DFT results

formula  case  functional  remark  site-projected s spin magnetisation (PAW sphere) [electrons]  atomic p spin population (PAW sphere) [electrons]
amorphous InGaZnO4 of low density (5.24 g/cm³)  O atom (neighbours Ga at 1.84 Å (which has 3 O), Zn at 1.99 Å (4 O), In at 2.06 Å (6 O); 3.07 Å from the defect) at an O vacancy holding one H (charge 0; as H on metal; the missing O was bonded to 1 Ga and 2 Zn; nearest metals Ga at 1.8 Å, Zn at 1.9 Å, Zn at 2.1 Å, Zn at 2.8 Å and Zn at 3.8 Å)  HSE06 on r2SCAN geometries  a learned potential made the glass; it may ionize in a larger cell; this form is never the stable one in HSE06  0.008  0.094